Calculated properties

The complex formed by Ga on the Al site and Mg on the Al site in sapphire (Al2O3) (q = +1, S = 1, approximate C1 symmetry) was studied in DD-PBE0 on HSE06 geometries, where its total spin population on the Al atoms equals -0.04 electrons, its total spin population on the Ga atoms equals 0.00 electrons, its total spin population on the Mg atoms equals 0.01 electrons and its total spin population on the O atoms equals 2.04 electrons.